Computed values

* zincblende AlP, Ni interstitial, 1 × 10²⁰ neutral defects per cubic centimeter: r²SCAN + T-matrix and Boltzmann transport (remark: this method missed its lab check; rough, as an atom is too loosely held to be harmonic) κ_lat at room temperature with defect-induced IFC changes alone (defect mass set to zero) 71.1 W/m-K
* amorphous oxide of Ga and Zn in the atomic ratio 1:5, O atom (bonded to 1 Ga and 2 Zn; to 1 Ga and 3 Zn without the defect; 3.54 Å from the defect) at an O vacancy (charge +2; the missing O was bonded to 4 Zn; nearest metals Zn at 1.6 Å, Zn at 1.9 Å, Zn at 2.2 Å, Zn at 2.5 Å and Zn at 3.1 Å): HSE06 on r²SCAN geometries (remark: such values missed their lab check; a learned potential made the glass; includes a lasting rearrangement of the glass) ¹⁷O C_Q 4.19 MHz
* mono-I-terminated Si(100)-(2×1) (one I bonded to each dimer atom), etch step (*Si)2(*SiI)SiI → the surface without it + SiI2(g) (SiI2 leaving, with its neighbour's I), 1.18 nm² supercell: transition-state theory on rev-vdW-DF2//r²SCAN+rVV10 (remark: r2SCAN+rVV10 missed its lab check on barriers; for the first to leave a perfect terrace; includes the strain of a crowded layer; the products lie above the transition state; the saddle may be that of another motion) decimal logarithm of the rate constant for surmounting the barrier (s⁻¹) at T = 25 °C -46.4, decimal logarithm of the rate constant for surmounting the barrier (s⁻¹) at T = 250 °C -20.1, decimal logarithm of the rate constant for surmounting the barrier (s⁻¹) at T = 600 °C -6.1
* wurtzite AlN with hafnium substituted on 6.25% of cation sites and a compensating cation-vacancy concentration of 2.08% of cation sites, film orientation (0001), -1% biaxial strain, single quasi-random Al₄₄Hf₃N₄₈ supercell, lowest unconstrained path located for switching 48 formula units: r²SCAN+rVV10 (remark: not checked against measurements) polarization switching barrier 83.9 meV per formula unit